Computed values

## lithium scandium osmium oxide (LiSc2OsO6) (No. 14)
SevenNet-0 (machine-learned potential) results
modulus of rigidity (Hill average): 42.27 GPa
polycrystalline Young's modulus (Hill): 109.0 GPa
Poisson's ratio (Hill): 0.289
longitudinal sound velocity vl (polycrystalline): 4.968 km s⁻¹
transverse acoustic velocity vT in polycrystalline form: 2.707 km s⁻¹
elastic-constant Debye temperature TD: 403.9 K

## molybdenum palladium silicide (MoPd3Si5) (No. 156)
PET-OMat-S (machine-learned potential) results
modulus of rigidity (Hill average): 21.40 GPa
polycrystalline Young's modulus (Hill): 60.84 GPa
C11: 150.7 GPa
C12: 109.5 GPa
C13: 116.0 GPa
C33: 186.6 GPa

## TlGaSSe (P3m1)
DFT (LDA) results
modulus of rigidity (Hill average): 18.92 GPa
polycrystalline Young's modulus (Hill): 47.92 GPa
C11: 79.49 GPa
C12: 22.00 GPa
C13: 22.16 GPa
C33: 36.80 GPa

## intermetallic TaPd2Cu (No. 139)
PET-OMat-S (machine-learned potential) results
modulus of rigidity (Hill average): 76.06 GPa
polycrystalline Young's modulus (Hill): 204.0 GPa
C11: 257.8 GPa
C12: 204.6 GPa
C13: 168.7 GPa
C33: 326.9 GPa

## lanthanum gold selenide (LaAuSe2) (No. 58)
MACE-MPA-0 (machine-learned potential) results
modulus of rigidity (Hill average): 13.25 GPa
polycrystalline Young's modulus (Hill): 35.88 GPa
Poisson's ratio (Hill): 0.354
longitudinal sound velocity vl (polycrystalline): 2.872 km s⁻¹
transverse acoustic velocity vT in polycrystalline form: 1.365 km s⁻¹
elastic-constant Debye temperature TD: 149.1 K

## titanium vanadium fluoride (TiVF6) (No. 139)
PET-OMat-S (machine-learned potential) results
modulus of rigidity (Hill average): 39.09 GPa
polycrystalline Young's modulus (Hill): 100.5 GPa
ω_max(Γ) of the simulation cell: 585.9 cm-1
Poisson's ratio (Hill): 0.285
longitudinal sound velocity vl (polycrystalline): 6.815 km s⁻¹
transverse acoustic velocity vT in polycrystalline form: 3.736 km s⁻¹

## intermetallic MoNi8 (No. 139)
EAM (force field) results
modulus of rigidity (Hill average): 69.29 GPa
polycrystalline Young's modulus (Hill): 183.0 GPa
C11: 299.5 GPa
C12: 63.90 GPa
C13: 152.1 GPa
C33: 197.7 GPa

## lead tin telluride (PbSnTe2) (No. 123)
GAM results
modulus of rigidity (Hill average): 20.85 GPa
polycrystalline Young's modulus (Hill): 50.90 GPa
C11: 56.33 GPa
C12: 26.34 GPa
C13: 7.93 GPa

## zirconium bismuth antimonide (Zr2BiSb3) (No. 42)
MACE-MPA-0 (machine-learned potential) results
modulus of rigidity (Hill average): 21.43 GPa
polycrystalline Young's modulus (Hill): 59.11 GPa
Poisson's ratio (Hill): 0.379
longitudinal sound velocity vl (polycrystalline): 3.640 km s⁻¹
transverse acoustic velocity vT in polycrystalline form: 1.606 km s⁻¹
elastic-constant Debye temperature TD: 184.1 K

## HgTl4P4Te (No. 160)
DFT (LDA) results
modulus of rigidity (Hill average): 21.61 GPa
polycrystalline Young's modulus (Hill): 57.26 GPa
C11: 87.92 GPa
C12: 38.57 GPa
C13: 34.95 GPa
C33: 96.98 GPa

## CuGe2As3 (Imm2)
PET-OMat-S (machine-learned potential) results
modulus of rigidity (Hill average): 28.31 GPa
polycrystalline Young's modulus (Hill): 73.63 GPa
Poisson's ratio (Hill): 0.300
longitudinal sound velocity vl (polycrystalline): 4.355 km s⁻¹
transverse acoustic velocity vT in polycrystalline form: 2.326 km s⁻¹
elastic-constant Debye temperature TD: 272.3 K

## HoTeH (P-6m2)
PET-OMat-S (machine-learned potential) results
remark: not the ground state
modulus of rigidity (Hill average): 50.25 GPa
polycrystalline Young's modulus (Hill): 121.8 GPa
C11: 123.3 GPa
C12: 35.13 GPa
C13: 45.30 GPa
C33: 139.0 GPa

## Nb5Pt2 (I4/mmm)
MACE-MPA-0 (machine-learned potential) results
modulus of rigidity (Hill average): 57.25 GPa
polycrystalline Young's modulus (Hill): 156.3 GPa
C11: 282.2 GPa
C12: 166.5 GPa
C13: 137.3 GPa
C33: 294.5 GPa

## intermetallic FeCo3Pd (No. 11)
MACE-MPA-0 (machine-learned potential) results
modulus of rigidity (Hill average): 71.89 GPa
polycrystalline Young's modulus (Hill): 188.6 GPa
Poisson's ratio (Hill): 0.312
longitudinal sound velocity vl (polycrystalline): 5.351 km s⁻¹
transverse acoustic velocity vT in polycrystalline form: 2.798 km s⁻¹
elastic-constant Debye temperature TD: 404.1 K

## V3Al (Cmcm)
DFT-r2SCAN results
modulus of rigidity (Hill average): 67.41 GPa
polycrystalline Young's modulus (Hill): 179.0 GPa
Poisson's ratio (Hill): 0.328
longitudinal sound velocity vl (polycrystalline): 6.944 km s⁻¹
transverse acoustic velocity vT in polycrystalline form: 3.517 km s⁻¹
elastic-constant Debye temperature TD: 490.6 K

## LiCu2SbSe4 (No. 121)
MACE-MPA-0 (machine-learned potential) results
modulus of rigidity (Hill average): 13.09 GPa
polycrystalline Young's modulus (Hill): 35.34 GPa
C11: 49.24 GPa
C12: 32.26 GPa
C13: 33.50 GPa
C33: 58.14 GPa